DFT results

| Crystal | Space group | System | Functional | Remark | Average volume per atom [Å³ per atom] |
|---|---|---|---|---|---|
| μ-phase Ta6Ni7 | - | - | PBEsol | - | 13.4 |
| cesium thallium gallium oxide Cs3Tl2GaO6 | No. 12 | +1.5% biaxial strain in the (010) plane | HSE06 | - | 17.1 |
| WMo3S6Se2 | Imm2 | - | SevenNet-0+D3(BJ) (machine-learned potential) | - | 17.9 |
| copper aluminum telluride CuAlTe2 | No. 160 | - | MACE-MPA-0 (machine-learned potential) | - | 28.2 |
| Cu4Zn2SnGeSe8 | No. 5 | at 1 GPa | PBEsol | - | 21.8 |
| C2H12Ga2N2 | P21/c | at 2 GPa | r2SCAN+D3(BJ) | - | 8.2 |
| Ti3CrAl2C2 | P3m1 | - | r2SCAN | - | 13.1 |
| manganese germanide Mn5Ge2 | No. 15 | - | PBEsol | doubtful | 11.7 |
| MgGeP2 | I-42d | - | MS-B86bl | - | 22.4 |
| L12 Pt3Al | - | -1% biaxial strain in the (111) plane | PBEsol | - | 14.3 |
| Zr2Sn intermetallic | No. 194 | - | LDA | - | 21.0 |
| manganese nickel zinc carbide Mn2NiZnC | No. 123 | spins parallel | PBEsol | - | 10.8 |
| U3RuRh2Sn3 | P-6 | +1.5% biaxial strain in the (0001) plane | PBEsol | - | 20.3 |
| TiPdAu6 intermetallic | No. 12 | +2% uniaxial strain along [100] | EAM (force field) | - | 17.0 |
| In4AlN5 | Cm | -0.5% biaxial strain in the (001) plane | PET-OMat-S+D3(BJ) (machine-learned potential) | - | 14.4 |
| Sc2PdCu2 intermetallic | No. 139 | - | HISS | - | 16.4 |